Calculated properties

compound	space group	case	method	formation energy from the elements [eV/atom]
Hf<sub>3</sub>V<sub>4</sub>O<sub>16</sub>	P-1, triclinic	ISPIN = 1	r²SCAN+U	-2.9
NaBeN	R3m, rhombohedral	-	vdW-DF3-opt2	-0.6